Calculated properties

Task: estimate the r2SCAN result for the (0001) face of BaLaPd4Sn2 in P-6m2, no. 187 (outermost layer Ba, subsurface Pd).
Answer: E_vac − E_F 2.6 eV

Q: What does r2SCAN give for the (10-10) face of BaFe2Al9 in P6/mmm, no. 191 (outermost layer BaAl, subsurface 2 Al)?
A: The E_vac − E_F is 3.4 eV.